DFT results

Compound & System & Functional & Remark & Result \\
\hline
Mo_Al defect near the interface between amorphous Al2O3 and the amorphous InGaZnO4 beneath it & 0.6 Å into the amorphous Al2O3 from interface 2, at a site bonded to 4 O & TASK & one site in one model; includes a wider rearrangement of the stack; not converged with the cell's size; an unsure charge correction; the same calculation in HSE06 missed its lab check & E(+3/+2) − EV, with EV of amorphous InGaZnO4 2.09 eV \\
N_O defect near the interface between amorphous SiO2 and the amorphous InGaZnO4 beneath it & 0.3 Å into the amorphous SiO2 from interface 1, at a site bonded to 1 In + 1 Si + 1 Zn & r2SCAN & one site in one model; includes a wider rearrangement of the stack; not converged with the cell's size; the same calculation in HSE06 missed its lab check & E(+1/-1) − EV, with EV of amorphous InGaZnO4 1.18 eV \\